Simulation summary

Formula & Space group & Case & Theory & Frequency ω at which the normalized cumulative κ$_{L}$ reaches 50% [cm-1] & Frequency ω at which the normalized cumulative κ$_{L}$ reaches 90% [cm-1] \\
\hline
ScZr3Sb2 & I4mm & at 300 K & DFT-r2SCAN & 71 & 160 \\
Sr2YTaO6 & P21/c & at 600 K & DFT-r2SCAN & 60 & 234 \\
IrSb$_{3}$S$_{6}$ & P2$_{1}$/m & at 300 kelvin & r2SCAN+rVV10 & 53 & 109 \\
BeZnSi2P4 & I-4 & at 300 K & DFT-r2SCAN & 64 & 167 \\